First-principles data

formula	space group	functional	bulk modulus in the random-phase approximation [GPa]
ThPt3	Pm-3m	the RPA on the bulk modulus (on r2SCAN's orbitals)	195
WPt3	#139	the RPA on the bulk modulus (on r2SCAN's orbitals)	307